| crystal | space group | case | method | remark | result |
|---|---|---|---|---|---|
| Ga1 In7 P5 Sb3 | R3m | +0.75% (0001) biaxial strain | r2SCAN | - | energy relative to the unstrained cell 1.207 meV/atom; mean in-plane stress, positive in tension 0.895 GPa |
| Nb3MoRu2 | P4/mmm | +1.5% uniaxial strain along [001], other dimensions held | PBEsol | - | energy relative to the unstrained cell 3.647 meV/atom; uniaxial stress, positive in tension 5.628 GPa |
| Au2 In2 Sb1 | P$\bar{3}$m1 | +1% (0001) biaxial strain | SevenNet-0 (machine-learned potential) | - | energy relative to the unstrained cell 0.655 meV/atom; mean in-plane stress, positive in tension 0.401 GPa |
| Cd3 Mg1 S2 Se2 | Cmmm | -0.5% uniaxial strain parallel to [010] | r2SCAN | - | energy relative to the unstrained cell 0.212 meV/atom; uniaxial stress, positive in tension -0.532 GPa |
| Pb3CdSeTe3 | Cm | +3% biaxial strain in the (001) plane | PET-OMat-S (machine-learned potential) | - | energy relative to the unstrained cell 12.62 meV/atom; mean in-plane stress, positive in tension 0.782 GPa |
| Mn2Co21B6 | Fm-3m | +1.5% biaxial strain in the (001) plane, other dimensions held | r2SCAN | doubtful | energy relative to the unstrained cell 6.220 meV/atom; mean in-plane stress, positive in tension 6.787 GPa |
| Cl2 H1 Na1 | Pnnm | [010] axis strained by +4.5%, remaining dimensions unchanged | SevenNet-l3i5 (machine-learned potential) | - | energy relative to the unstrained cell 2.838 meV/atom; uniaxial stress, positive in tension 0.876 GPa |
| In1 Pt2 Y2 | P4/mbm | +3% equibiaxial strain in (001), other strain components zero | HSE06 | - | energy relative to the unstrained cell 27.39 meV/atom; mean in-plane stress, positive in tension 6.190 GPa |
| Cu2ZnSiS4 | Pc | -3% biaxial strain in the (001) plane | MACE-MPA-0 (machine-learned potential) | - | energy relative to the unstrained cell 13.80 meV/atom; mean in-plane stress, positive in tension -3.956 GPa |
| Co1 V1 | Pm$\bar{3}$m | +0.5% uniaxial strain parallel to [110] | CHGNet 0.3.0 (machine-learned potential) | - | energy relative to the unstrained cell -0.473 meV/atom; uniaxial stress, positive in tension -1.595 GPa |
| Pt3In2 | P63/mmc | -1% uniaxial strain along [1-100] | PET-OMat-S (machine-learned potential) | - | energy relative to the unstrained cell 1.077 meV/atom; uniaxial stress, positive in tension -1.779 GPa |
| As3 Ga8 Sb5 | P3m1 | +1.5% shear deformation between [11$\bar{2}$0] and [1$\bar{1}$00] | SevenNet-0 (machine-learned potential) | - | energy relative to the unstrained cell 0.341 meV/atom; shear stress 0.264 GPa |
| KC2N2I | C2/m | +2% uniaxial strain along [010] | PBEsol | - | energy relative to the unstrained cell 0.189 meV/atom; uniaxial stress, positive in tension 0.153 GPa |
| stannite Cu$_2$CdSnSe$_4$ | - | -1% uniaxial strain parallel to [100] | r2SCAN | - | energy relative to the unstrained cell 0.273 meV/atom; uniaxial stress, positive in tension -0.341 GPa |
| Be1 Cu4 Ge2 Se6 Te2 Zn1 | Pm | +0.8% (001) biaxial strain | r2SCAN | - | energy relative to the unstrained cell 1.077 meV/atom; mean in-plane stress, positive in tension 1.028 GPa |
| Cr2 K1 O8 Rb1 Sr1 | R3m | +1.5% (0001) biaxial strain | SevenNet-0 (machine-learned potential) | - | energy relative to the unstrained cell 1.325 meV/atom; mean in-plane stress, positive in tension 0.848 GPa |